K₄I₃Cl (space group Im3̄m) by GGA-PBEsol => mean electron mass 0.31 electron masses